[MS1] L12 Pd3Y(111) slab (Pm-3m), d_slab = 11.7 Å: work function = 4.03 eV
[GGA-PBEsol] Rh-Sn compound Rh4Sn5 (Fmmm), neutral point defect V(Rh) (site 3 of 3), in the rhodium-rich limit, using a cell of 36 atoms: formation energy E_f = 1.26 eV
[MACE-MPA-0 (machine-learned potential)] trithallium phosphate (Tl3PO4) (P63): formation energy per atom = -1.68 eV per atom
[rMS-RPBEl] Sr2MgPt4Ga3 (P-4m2), neutral Pt-on-Mg antisite, 40-atom cell: DOS within ~0.4 eV of E_F = 0.439 states/eV per atom